compound & symmetry & system & method & remark & top zone-centre optical mode [cm-1] \\
\hline
BiLi$_{2}$CsBr$_{6}$ & R-3 & (10-10)-plane biaxial strain: -1% & DFT-r2SCAN & without LO-TO splitting & 249 \\